Calculated properties

free-standing (100) slab of polar orthorhombic (Pca21) ZrO2 with 6 cation layers, clean 1×2 slab, polar direction c, 1 V_O and 1 substitutional Ba on Zr sites per 51 Å² cell, dopants in cation layer 2 (surface = 1) by PBEsol on r2SCAN+rVV10 geometries (remark: not checked against measurements; includes a lasting rearrangement of the host) → solution energy (taking up rock-salt BaO and giving off monoclinic ZrO2) 0.471 eV per Ba, change on doping in the vacuum-level step (face near the dopants minus far face) -0.03 eV